HSE06 gives CePd2In8 (C2/m) (remark: doubtful: it includes the strain energy of another functional's geometry) an energy of formation of -0.41 eV per atom. PET-MAD-S 1.6 (machine-learned potential) predicts that Zr₈Cu (I4/mmm, tetragonal) (remark: doubtful: it relaxed to a cell whose proportions differ from the given one's by over 8%) has an energy of formation of 0.05 eV per atom. rVV10 predicts that a two-dimensional (2D) nanosheet of Ta₂CrS₅Se (Cm, monoclinic) (1 layer) has an energy of formation of -0.87 eV per atom. PET-OMAD-S (machine-learned potential) gives Ca₂ZrSnS₆ (P2₁/c, monoclinic) an energy of formation of -1.44 eV per atom. r2SCAN predicts that BaCuGa₂ (Cmcm, orthorhombic) has an energy of formation of -0.41 eV per atom. r2SCAN+D3(BJ)+SOC predicts that Ba4SiGe (R-3m) (remark: doubtful: it includes the strain energy of another functional's geometry) has an energy of formation of -0.52 eV per atom. PBEsol predicts that BaMg₂Au (Cmcm, orthorhombic) has an energy of formation of -0.46 eV per atom. HSE06 predicts that PbZn₃SSe₃ (Pmm2, orthorhombic) has an energy of formation of -0.69 eV per atom. PET-OMat-S (machine-learned potential) gives TaS₃ (tantalum trisulfide) (P2₁/m, monoclinic) (remark: doubtful: it includes the strain energy of another functional's geometry) an energy of formation of -0.78 eV per atom. r2SCAN+D3(BJ) predicts that MoWVReS₈ (Cm, monoclinic) has an energy of formation of -1.01 eV per atom. MS1 predicts that Pt2Te3Se (Pmc21) (remark: doubtful: it includes the strain energy of another functional's geometry) has an energy of formation of -0.39 eV per atom. LDA predicts that a two-dimensional (2D) nanosheet of TaCoTe₂ (P2₁/c, monoclinic) (1 layer) (remark: doubtful: it includes the strain energy of another functional's geometry) has an energy of formation of -0.21 eV per atom.